{"formula": "Ni3Sn-type Ti3In", "case": "(10-10) surface", "xc": "DFT (PBEsol)", "surface energy σ [J m-2]": 1.85}
{"formula": "CaGa3N3", "sg": "R3m", "case": "(01-18) surface", "xc": "r2SCAN meta-GGA", "remark": "may be polar", "surface energy σ [J m-2]": 1.42}
{"formula": "Ba3AgHgSb3", "sg": "P-6", "case": "(0001) surface", "xc": "r2SCAN meta-GGA", "surface energy σ [J m-2]": 0.62}
{"formula": "BeZnSnGeAs4", "sg": "I-4", "case": "(121) surface", "xc": "r2SCAN meta-GGA", "surface energy σ [J m-2]": 0.87}